1. SiO2(101) (α-cristobalite, 4.9 single silanols/nm²), band of the O-H stretch of OH bonded to Si (one mode per cell) at the reacting site before the step O-MoOCl3* + H2O → O-MoOCl2(OH)* + HCl (earlier: MoOCl4 binds at O-H and loses Cl as HCl), supercell cross-section 1.6 nm²: GGA-PBEsol (remark: such values missed their lab check in r2SCAN+rVV10) harmonic wavenumber 3702 cm-1